r2SCAN+rVV10 run on monoclinic InSb3S6 (P21/m, No. 11) finished: mass density = 4.48 g/cm^3, ΔE vs. competing phases = 38 meV/atom, cohesion energy = 3.35 eV per atom